Calculated properties

Compound, Space group, System, Method, Remark, Result
TlHfS₂Cl, #11, -1.5% uniaxial strain along [010], OFR2, -, "energy relative to the unstrained cell 1.800 meV/atom; uniaxial stress, positive in tension -1.342 GPa"
Ra₂YMoO₆, #225, -1.5% biaxial strain in the (001) plane, PET-MAD-S 1.6 (machine-learned potential), -, "energy relative to the unstrained cell 5.935 meV/atom; mean in-plane stress, positive in tension -4.155 GPa"
K₂SrSnTe₄, #121, +1.5% uniaxial strain along [100], LDA, -, "energy relative to the unstrained cell 0.729 meV/atom; uniaxial stress, positive in tension 0.473 GPa"
zinc-blende GaAs, F-43m, "+2% biaxial strain in the (110) plane, other dimensions held", SevenNet-0+D3(BJ) (machine-learned potential), -, "energy relative to the unstrained cell 8.135 meV/atom; mean in-plane stress, positive in tension 2.729 GPa"
Ge₃Si₆C, #8, "+3% uniaxial strain along [001], other dimensions held", r2SCAN, -, "energy relative to the unstrained cell 11.29 meV/atom; uniaxial stress, positive in tension 6.263 GPa"
chalcostibite copper antimony disulfide, #62, +2.4% biaxial strain in the (100) plane, r2SCAN, -, "energy relative to the unstrained cell 7.297 meV/atom; mean in-plane stress, positive in tension 2.145 GPa"
HfSn₃O₈, #115, -1.5% uniaxial strain along [001], PBEsol, -, "energy relative to the unstrained cell 1.290 meV/atom; uniaxial stress, positive in tension -1.986 GPa"
Cs2LiInCl6, P-3m1, "+1.5% uniaxial strain along [1-100], other dimensions held", PBEsol, -, "energy relative to the unstrained cell 0.513 meV/atom; uniaxial stress, positive in tension 0.379 GPa"
NH4At, Imm2, +2% biaxial strain in the (001) plane, r2SCAN+D3(BJ), -, "energy relative to the unstrained cell 0.840 meV/atom; mean in-plane stress, positive in tension 0.396 GPa"
LuInSe₂, #160, -0.5% biaxial strain in the (0001) plane, r2SCAN, -, "energy relative to the unstrained cell 0.372 meV/atom; mean in-plane stress, positive in tension -0.429 GPa"
chalcopyrite zinc tin phosphide, #122, "+1.6% uniaxial strain along [001], other dimensions held", PBEsol, -, "energy relative to the unstrained cell 1.956 meV/atom; uniaxial stress, positive in tension 1.742 GPa"
InAl2P2As, P3m1, +3% biaxial strain in the (10-10) plane, r2SCAN, -, "energy relative to the unstrained cell 19.24 meV/atom; mean in-plane stress, positive in tension 4.359 GPa"
Cu₂SnS₃ (dicopper tin trisulfide), #44, -2% biaxial strain in the (001) plane, HISS, -, "energy relative to the unstrained cell 4.532 meV/atom; mean in-plane stress, positive in tension -1.820 GPa"
MgYScPt₂, #119, +0.5% biaxial strain in the (001) plane, PET-OMat-S (machine-learned potential), -, "energy relative to the unstrained cell 0.364 meV/atom; mean in-plane stress, positive in tension 0.548 GPa"
HfPt₂Au, #139, "+1% biaxial strain in the (001) plane, other dimensions held", PET-MAD-S 1.6 (machine-learned potential), -, "energy relative to the unstrained cell 4.115 meV/atom; mean in-plane stress, positive in tension 3.866 GPa"
Ba₂Au, #164, +4.5% shear strain between [11-20] and [0001], PET-OMat-S (machine-learned potential), -, energy relative to the unstrained cell -1.052 meV/atom; shear stress 0.132 GPa
SnWMoS₆, #8, "+2% uniaxial strain along [010], other dimensions held", rVV10, -, "energy relative to the unstrained cell 4.073 meV/atom; uniaxial stress, positive in tension 3.100 GPa"
LiSnAs, #166, "-3% biaxial strain in the (10-10) plane, other dimensions held", PET-OMAD-S (machine-learned potential), -, "energy relative to the unstrained cell 12.04 meV/atom; mean in-plane stress, positive in tension -3.125 GPa"
Na₂PbHgCl₆, #146, "+1.5% uniaxial strain along [1-100], other dimensions held", PBEsol, -, "energy relative to the unstrained cell 0.679 meV/atom; uniaxial stress, positive in tension 0.540 GPa"
Ag₅Sn, #189, +1% biaxial strain in the (0001) plane, HSE06, doubtful, energy relative to the unstrained cell 1.830 meV/atom
InAlS3, R3m, "+2.25% biaxial strain in the (0001) plane, other dimensions held", vdW-DF2, -, "energy relative to the unstrained cell 9.203 meV/atom; mean in-plane stress, positive in tension 2.520 GPa"
Cd₂Hg₃S₃Se₂, #44, +2.4% biaxial strain in the (001) plane, Stillinger-Weber (force field), -, "energy relative to the unstrained cell 7.798 meV/atom; mean in-plane stress, positive in tension 1.942 GPa"
In₄GaAs₄Sb, #119, -0.75% biaxial strain in the (001) plane, PBEsol, -, "energy relative to the unstrained cell 0.749 meV/atom; mean in-plane stress, positive in tension -0.571 GPa"
YLuV₂Se₈, #82, +1.5% biaxial strain in the (001) plane, PET-MAD-S 1.6 (machine-learned potential), -, "energy relative to the unstrained cell 3.316 meV/atom; mean in-plane stress, positive in tension 1.427 GPa"